Calculated properties

Crystal & Space group & Method & Remark & E$_{mix}$ (ref. Ba$_2$Ag$_2$SeTeF$_2$ and Ca$_2$Ag$_2$SeTeF$_2$, both P4mm) [meV per atom] \\
\hline
Ag$_2$CaBaSeTeF$_2$ & Imm2 & HSE06 & - & 12.74 \\
Ag$_4$CaBa$_3$Se$_2$Te$_2$F$_4$ & I4mm & HSE12 & doubtful: it includes the strain energy of another functional's geometry & 13.28 \\